DFT results

The (010) surface of Si2N2O [Cmc21] (8.2 Å film) was studied in DFT-LDA, where its ionization energy equals 6.77 eV.
Within DFT-LDA, a 2D sheet of Bi1 Sb1 Te3 [P2/m, monoclinic] (2 layers) is found to have an ionization energy of 5.02 eV.